Crystal, Symmetry, Case, Functional, Remark, Result
diamond-cubic Ge, Fd3̄m, "Cd_Ge defect, at the measured lattice, charge 0, spin 1, about C3v symmetry, nucleus: Ge with 4 Ge at 2.44 to 2.46 Å, 2.44 Å from the atom with the most spin, mean of 6 alike", HSE06, probably depends on the cell's size; sensitive to the k-mesh; the isotropic part lacks core polarization, "principal HFCC A(⁷³Ge), smallest in magnitude 1.09 MHz; ⁷³Ge A-tensor principal component (second largest in magnitude) 1.46 MHz; largest-magnitude principal value of the ⁷³Ge hyperfine tensor -1.71 MHz"
reaction IrCp(CO)2* → Ir(cyclo[CCHCHCHCH])(CO)2* + H* on Ir(211) precovered with 7.7 CO per nm², -, 1.82 nm² cell, r²SCAN+rVV10//rev-vdW-DF2, the same calculation in rev-vdW-DF2 missed its lab check on clean surfaces' barriers, "apparent activation barrier, referenced to the gas-phase reactant -2.68 eV; transition-state energy relative to that on the clean surface, both referenced to the gas phase 2.13 eV"